DFT results

crystal & space group & case & functional & remark & result \\
\hline
ordered Ge$_{0.5}$Sn$_{2.5}$N$_{4}$ & Pm, No. 6 & - & PBEsol & doubtful: the gap is so narrow that the bands may be inverted & hole effective mass (harmonic mean over directions) 2.149 m_0 \\
silicon(IV) sulfide (SiS$_{2}$) & P4$_{2}$/nmc, No. 137 & ultrathin sheet, 1-layer & r2SCAN+D3(BJ) & - & hole effective mass (harmonic mean over directions) 0.622 m_0 \\
ordered HfTe$_{0.25}$Se$_{1.5}$S$_{0.25}$ & P3m1, No. 156 & - & rev-vdW-DF2 & - & hole effective mass (harmonic mean over directions) 0.249 m_0; energy of mixing ΔE$_{mix}$ (reference states: Hf$_{2}$Se$_{3}$S and Hf$_{2}$TeSe$_{3}$, both in space group P$\bar{3}$m1) 0.332 meV/atom \\
Li$_{2}$MgC$_{2}$O$_{6}$ & P$\bar{1}$, No. 2 & - & PBE & doubtful & hole effective mass (harmonic mean over directions) 3.917 m_0 \\
ordered GaTe$_{0.5}$Se$_{0.5}$ & P6$_{3}$mc, No. 186 & ultrathin sheet, 3-layer-thick film & LDA & - & hole effective mass (harmonic mean over directions) 1.448 m_0 \\
LiBiHfTiO$_{6}$ & R3, No. 146 & - & PBE & - & hole effective mass (harmonic mean over directions) 2.265 m_0 \\
YScNb$_{2}$O$_{8}$ & P2, No. 3 & - & PBE & - & hole effective mass (harmonic mean over directions) 2.170 m_0 \\
ordered Zn$_{0.5}$Cd$_{0.5}$CO$_{3}$ & R$\bar{3}$, No. 148 & - & LDA & - & hole effective mass (harmonic mean over directions) 1.621 m_0; energy of mixing ΔE$_{mix}$ (reference states: CdCO$_{3}$ and ZnCO$_{3}$, both in space group R$\bar{3}$c) -0.140 meV/atom \\
Na4Li2CdCl8 & I4/mmm & - & PBE & doubtful & hole effective mass (harmonic mean over directions) 2.103 m_0 \\
BaSc$_{2}$ZrO$_{6}$ & Pmc2$_{1}$, No. 26 & - & LDA & doubtful & hole effective mass (harmonic mean over directions) 1.574 m_0 \\
Na$_{5}$InSe$_{4}$ & P2$_{1}$/m, No. 11 & - & vdW-DF-cx & - & hole effective mass (harmonic mean over directions) 0.509 m_0 \\
BiSbSeTe$_{2}$ & C2/m, No. 12 & ultrathin sheet, 1-layer & PBE+D3(BJ) & doubtful & hole effective mass (harmonic mean over directions) 0.776 m_0 \\
ordered SnS$_{1.8}$Se$_{0.2}$ & Cm, No. 8 & ultrathin sheet, 1-layer & LDA & - & hole effective mass (harmonic mean over directions) 0.423 m_0 \\
ordered MoS$_{1.5}$Te$_{0.5}$ & Cm, No. 8 & ultrathin sheet, 2-layer-thick film & rev-vdW-DF2 & - & hole effective mass (harmonic mean over directions) 1.809 m_0 \\
LaYTa$_{2}$O$_{8}$ & P2, No. 3 & - & LDA & - & hole effective mass (harmonic mean over directions) 2.056 m_0 \\
Hf$_{3}$Se$_{5}$Te & R3, No. 146 & ultrathin sheet, 2-layer-thick film & PBE+D3(BJ) & doubtful: the gap is so narrow that the bands may be inverted & hole effective mass (harmonic mean over directions) 0.166 m_0 \\